Crystal; System; Functional; Remark; Core-level Ge 3d5/2 binding energy (from the vacuum level of the adsorbate-free surface, calibrated to one measured line) [eV]; Core-level Ge 3d5/2 binding-energy shift (relative to the substrate's own line) [eV]
H–Ge(111) (one Ge–H bond per top-layer atom); "surface Ge atom (bonded to 3 Ge, and to Hf of the adsorbate; 0.3 Å above the adsorbate-free surface's top heavy atom) beside the adsorbed product of the step Ge-H* + Hf(NMe2)4 → Ge-Hf(NMe2)3* + HNMe2, surface concentration Γ = 0.80 nm⁻²"; PBEsol ΔSCF on r2SCAN+rVV10 geometries; "its lab check passed, but had no case like this; a 3p hole stands in for the 3d one; the product may have lower forms"; 33.50; -0.31